According to r2SCAN and r2SCAN+rVV10, CdCON2H4Cl2 [P-1] has a high-frequency dielectric constant of 2.86, an ε_ion of 2.97, an index of refraction (n) of 1.69, a linear birefringence of 0.101, a reflectance in the transparent region below the gap of 0.066 and an electronic polarisability of 12.8 Å³ per formula unit.
At the DFT-HSE06 level, PtIn6Ge2O9 [Fm-3m] shows a high-frequency dielectric constant of 5.99, an index of refraction (n) of 2.45, a linear birefringence of 0.000, a reflectance in the transparent region below the gap of 0.176 and an electronic polarisability of 38.4 Å³ per formula unit.
According to DFT-HSE06, SbO(PO4) [C2/c] has a high-frequency dielectric constant of 2.94, an index of refraction (n) of 1.72, a linear birefringence of 0.051, a reflectance in the transparent region below the gap of 0.069 and an electronic polarisability of 8.18 Å³ per formula unit.
At the DFT-HSE06 level, ZnV2O4 [Cm] shows a high-frequency dielectric constant of 4.67, an index of refraction (n) of 2.16, a linear birefringence of 0.094, a reflectance in the transparent region below the gap of 0.135 and an electronic polarisability of 9.84 Å³ per formula unit.
At the DFT-r2SCAN level, Ag2InF5 [Cmcm] (remark: has imaginary modes) shows a high-frequency dielectric constant of 2.52, an index of refraction (n) of 1.59, a linear birefringence of 0.050, a reflectance in the transparent region below the gap of 0.052, an electronic polarisability of 11.1 Å³ per formula unit and a max. polar LO freq. of 528 cm^-1.
At the DFT-r2SCAN level, Ba2LaBiO6 [C2/m] shows a high-frequency dielectric constant of 4.45, an ε_ion of 19.3, an index of refraction (n) of 2.11, a linear birefringence of 0.025, a reflectance in the transparent region below the gap of 0.127 and an electronic polarisability of 21.8 Å³ per formula unit.
At the DFT-HSE06 level, PtSnSe [Pca2_1] shows a high-frequency dielectric constant of 18.8, an index of refraction (n) of 4.34, a linear birefringence of 0.092, a reflectance in the transparent region below the gap of 0.391 and an electronic polarisability of 12.9 Å³ per formula unit.
At the DFT-HSE06 level, CaInF3 [R3m] shows a high-frequency dielectric constant of 2.96, an index of refraction (n) of 1.72, a linear birefringence of 0.027, a reflectance in the transparent region below the gap of 0.070 and an electronic polarisability of 8.30 Å³ per formula unit.